Computed values

HSE06-D3(BJ)//r²SCAN+rVV10 with a CCSD(T) cluster correction run on α-cristobalite SiO2(101) surface with 4.9 single silanols/nm², etch step (*O)SiCl3 + HF(g) → *OH + SiCl3F(g) (HF breaking the last Si-O back bond; once the site has reacted with 2 HCl), 1.63 nm² cell (remark: not checked against measurements) finished: initial-state adsorption energy Ead (negative for binding) = -0.58 eV, reaction energy ΔEr (free reactants → free products) = 0.11 eV, reaction energy before product desorption (relative to isolated reactants) = -0.21 eV, desorption energy E_des of the volatile product = 0.32 eV
HSE06-D3(BJ)//r²SCAN+rVV10 run on Ge(001) surface with a 2×1 surface unit cell and H termination, reaction GeH3(g) + H* → GeH4(g) (abstraction by a radical) at a surface Ge atom, 2.56 nm² cell (remark: not checked against measurements) finished: pre-reaction adsorption energy, negative when bound = -0.26 eV, net reaction energy including product desorption, from separated reactants to separated products = -0.59 eV, energy of the adsorbed products relative to the separated reactants, before desorption = -0.93 eV, desorption energy E_des (gaseous product) = 0.35 eV